DFT results

- V₃Si₅Ge (C2): r2SCAN bulk modulus B 181 GPa